According to r²SCAN+rVV10, HgK$_{3}$ (space group Cmcm) has a heat of formation of -0.1 eV atom⁻¹.
According to r2SCAN, Ni$_{2}$TiUH$_{6}$ (space group Amm2) has a heat of formation of -0.3 eV atom⁻¹.
According to r2SCAN, Mg$_{2}$PbO$_{4}$ (space group Fd$\bar{3}$m) has a heat of formation of -2.1 eV atom⁻¹.
At the r²SCAN+rVV10 level, MgZnAs2 (space group Pca21) shows a heat of formation of -0.4 eV atom⁻¹.
At the r2SCAN level, Ni$_{5}$Fe$_{6}$Ca$_{4}$ (space group P$\bar{6}$2m) shows a heat of formation of 0.1 eV atom⁻¹.
According to r2SCAN, ThVN3 (space group Pnma) (no spin) has a heat of formation of -1.4 eV atom⁻¹.
According to r²SCAN+D4, MoV$_{3}$Ta$_{3}$Se$_{14}$ (space group R3) has a heat of formation of -0.9 eV atom⁻¹.
At the r²SCAN+rVV10 level, Ti4C3Sb2 (space group P63/mmc) shows a heat of formation of -0.8 eV atom⁻¹.